[SevenNet-0 (machine-learned potential)] monoclinic RhCu3Al8 (C2, monoclinic): volume = 15.0 Å³/atom
[PBEsol] CdIn2Se4 (P-42m), +2.25% shear strain between [110] and [001] (remark: doubtful): mean electronic relative permittivity = 8.193, long-wavelength refractive index (mean over directions) = 2.862